{"compound": "Pt2Zn3In2", "space_group": "P63/mmc", "method": "r2SCAN", "density of states at the Fermi energy including spin-orbit interaction [per eV per atom]": 0.37}
{"compound": "calcium nickel silicide (Ca3Ni2Si4)", "space_group": "C2/m", "method": "r2SCAN", "imaginary part of the dielectric constant due to interband transitions at 3 eV": 11, "imaginary part of the dielectric constant due to interband transitions at 5 eV": 6.9}
{"compound": "Y11Pd4Zn9", "space_group": "Cmmm", "method": "r2SCAN", "formation energy [eV/atom]": -0.55}
{"compound": "sodium ruthenium fluoride (Na6RuF12)", "space_group": "P-1", "method": "r2SCAN", "saturation magnetic polarisation Js [T]": 0.18}
{"compound": "Be3Mn4Si3O12Se", "space_group": "P-43n", "method": "HSE06", "max. abs. magnetic moment per Mn atom (within atomic spheres) [μB]": 4.13}
{"compound": "Ca-La-Au compound CaLaAu2", "space_group": "Fm-3m", "method": "r2SCAN", "reflectance trough wavelength [nm]": 440, "reflectance at the local minimum of the reflection spectrum [%]": 16}
{"compound": "HoB12H12", "space_group": "C2/c", "method": "r2SCAN shifted to the HSE06 gap", "static refractive index n(0)": 1.96, "electronic contribution to the dielectric constant": 3.85, "index of refraction n for 589 nm light": 1.84, "static electronic birefringence": 0.055, "refractive-index anisotropy at 589 nm": 0.297, "direct absorption onset at α = 1 μm⁻¹ [eV]": 1.63}
{"compound": "Rb2Sn2SbP", "space_group": "P3m1", "method": "r2SCAN+rVV10", "distance between the nearest tin and phosphorus atoms [Å]": 2.71, "distance between the nearest tin and antimony atoms [Å]": 2.85, "distance between the nearest rubidium and phosphorus atoms [Å]": 3.37, "distance between the nearest rubidium and antimony atoms [Å]": 3.61}
{"compound": "Ba-Cu-Zn-Sn compound BaCuZnSn2", "space_group": "I-4m2", "method": "r2SCAN", "imaginary part of the dielectric constant due to interband transitions at 3 eV": 14, "imaginary part of the dielectric constant due to interband transitions at 5 eV": 6.7}
{"compound": "La-Ag-In compound La3Ag2In", "space_group": "P4/mmm", "method": "r2SCAN", "ħω_p (intraband, unscreened) [eV]": 3.58, "smallest principal Drude plasma energy ħω_p [eV]": 3.47, "ħω of the lowest plasmon [eV]": 10.78, "plasmonic quality factor −ε1/ε2 at 633 nm": 0.26, "solar absorptance at zero transmittance [%]": 41, "T_vis of a 10 nm film [%]": 29}
{"compound": "Sc6Se5S", "space_group": "C2/m", "method": "r2SCAN", "reflectivity at 450 nm [%]": 11, "reflectivity at 550 nm [%]": 44, "reflectivity at 633 nm [%]": 55, "reflectivity at 650 nm [%]": 56}
{"compound": "TlGeICl2", "space_group": "Cm", "method": "r2SCAN+rVV10", "splitting of the top two valence bands [eV]": 2.11}